formula, symmetry, case, measured, method, remark, result
trigonal Tl2As2SnS6, "P-3, trigonal", -, -, DFT-r2SCAN, -, hole mass (harmonic mean over directions) 1.859 m_e
SnCdSSe, -, two-dimensional structure, -, AM05, doubtful, ionization potential 4.3 eV
rhombohedral ZnSnO3, "R32, rhombohedral", -, ZnSnO3 (phase not stated): band gap = 3.5 eV (1e+20 carriers per cm³), HSE06@PBE, -, calculated band gap 2.8 eV
rhombohedral ordered Hf0.75Ti0.25N, "R-3m, rhombohedral", +1.6% (10-10) biaxial strain, -, DFT-PBE, -, strain normal to the (10-10) plane -1.064 %
hexagonal Au2CuSn3, "P6_3/mmc, hexagonal", -, -, PET-MAD-S 1.6 (machine-learned potential), -, shear modulus (Hill average) 24.07 GPa; Young's modulus (Hill average) 65.69 GPa; elastic constant C11 107.9 GPa; elastic constant C12 72.88 GPa; elastic constant C13 54.14 GPa; elastic constant C33 150.0 GPa
monoclinic ordered HfTa1.5Nb0.5C3, "Pm, monoclinic", -3% (001) biaxial strain, -, DFT-PBEsol, -, volume 11 Å³ per atom
Cd2MgS3, P3m1, -, -, DFT-PBEsol, -, hole mass (harmonic mean over directions) 0.391 m_e
trigonal ordered Ga0.5In0.5N, "P3m1, trigonal", -, -, DFT-PBEsol, -, volume 13 Å³ per atom
tetragonal KLaTi2O6, "P4/mmm, tetragonal", -, -, DFT-PBEsol, doubtful, mean electron effective mass 0.58 electron masses
orthorhombic VWCN, "Pmm2, orthorhombic", -, -, DFT-PBE, -, lowest optical phonon at the zone centre (negative if imaginary) 234.1 cm⁻¹
tetragonal PbSiGe2, "P-4m2, tetragonal", at the lattice parameters of SnSiGe2, -, LAK, -, density of states within about 0.2 eV of the Fermi level 0.034 states/eV per atom
Bi3SbTe6, Pm, -2.4% uniaxial strain along [100], -, r2SCAN+D3(BJ), -, longest distance from Sb to its first shell of neighbours 3.236 Å; mean transverse strain 0.809 %
cubic pyrochlore Y2Ge2O7, -, "ε_[111] = +2.4%, uniaxial", -, DFT-r2SCAN, -, lattice constant a 9.965 Å; density 5.844 g/cm³; mean distance to the nearest neighbour 1.978 Å; shortest distance from Ge to its first shell of neighbours 1.902 Å; longest distance from Ge to its first shell of neighbours 1.952 Å; mean transverse strain -0.617 %
cubic Mn, "Im-3m, cubic", -, -, DFT-PBE, doubtful: it includes the strain energy of another functional's geometry, energy relative to the P4132 structure 101.1 meV/atom
monoclinic Al2S3, "Cc, monoclinic", -4.5% (001) biaxial strain, unstrained Al2S3 (P61): band gap = 4.1 eV, DFT-PBEsol, -, calculated smallest direct gap 2.701 eV
orthorhombic LiRh4Au2Cd, "Pmmm, orthorhombic", -, -, PET-OMat-S (machine-learned potential), without LO-TO splitting, highest zone-center phonon frequency 389 cm⁻¹